DFT results

Within HSE06 hybrid DFT, antisite N on the O sublattice in sinoite (disilicon dinitride oxide) (lowest-energy structure taken separately for each charge) (remark: not checked against measurements) is found to have an acceptor level (-/0) above E_v of 2.10 eV, a ∂(ε(0/-1) − E_VBM)/∂P of 7 meV/GPa and a pressure dependence of the (0/-1) level depth below E_C, d(E_C − E_T)/dP of 51 meV/GPa.
Within r2SCAN + a Boltzmann size-effect model, hexagonal BaAg5 in P6/mmm (orientation-averaged, single crystal, diffuse surface scattering (p = 0)) (remark: not checked against measurements; its bulk resistivity comes from a calculation that missed its lab check) is found to have a resistivity at 295 K for a film thickness of 5 nm of 48.7 uOhm cm, a resistivity at 295 K for a film thickness of 10 nm of 39.0 uOhm cm, a resistivity at 295 K for a film thickness of 20 nm of 33.9 uOhm cm and a resistivity at 295 K for a film thickness of 50 nm of 31.1 uOhm cm.
Within CCSD(T)//ωB97X-D3(BJ), the gas-phase dissociative ionization e⁻ + MeOH → CH3 + OH⁺ + 2 e⁻ (parent molecule: methanol) is found to have a thermochemical threshold E_th(0 K) of 16.78 eV.
the aqueous conversion of [Hg(NH2OH)(H2O)5]²⁺ (distorted octahedral, singlet, ligand bound by 1 amine N, protonated at O on N) to [Hg(NH2OH)(H2O)3]²⁺ (tetrahedral, singlet, ligand bound by 1 amine N, protonated at O on N) (balanced by liquid water; ligand, in any protonation state: hydroxylamine) was studied in r2SCAN-D4/SMD//B3LYP-D4 with no outer waters (remark: not checked against measurements), where its standard ΔG at 25 °C equals 14.2 kJ mol⁻¹.
Within DD-PBE0 + transition-state theory with r2SCAN prefactors, V_O defect in amorphous Ga-Zn oxide, Ga/Zn = 2/1 (number of atoms: 168, sample index: 5) (remark: a learned potential made the glass; not checked against measurements; a lower path may be missing) is found to have a log D (base 10, D in cm²/s) at 100 °C with E_F pinned at the CBM and trapping in the 0 charge state of -42.0, a log D (base 10, D in cm²/s) at 200 °C with E_F pinned at the CBM and trapping in the 0 charge state of -33.4, a log D (base 10, D in cm²/s) at 300 °C with E_F pinned at the CBM and trapping in the 0 charge state of -27.8 and a log D (base 10, D in cm²/s) at 400 °C with E_F pinned at the CBM and trapping in the 0 charge state of -23.8.
the reaction MoH2(Cp)* → MoH2* + (Cp)* on Mo/N-terminated β-Mo2N(001) was studied in rev-vdW-DF2 (remark: this method puts whole depositions too far uphill), where its reaction energy with each species adsorbed separately equals 0.61 eV.
Within ωB97X-D3(BJ), the post-reaction complex of the ligand exchange Ga(CH3)3 + Al(CH3)2Cl → Ga(CH3)2Cl + Al(CH3)3 in the gas phase (spin singlet) is found to have an entropy relative to the separated reactants at 298 K and 1 bar of -182.3 J/(mol K) and a Hirshfeld charge of the first reactant fragment of 0.09 e.
Within DD-PBE0 on HSE06 geometries, O on N's site next to a vacancy of Al in wurtzite AlN in P63mc (charge +1, spin 3/2, about Cs symmetry, nucleus: Al with 4 N at 1.87 to 1.89 Å, 1.89 Å from the atom with the most spin, mean of 2 alike) (remark: a state with opposed spins is lower; the ground state is unsure) is found to have an e²qQ/h of ²⁷Al of 4.17 MHz and a ∫(ρ↑ − ρ↓) dV over the atom's Voronoi cell of 0.000 electrons.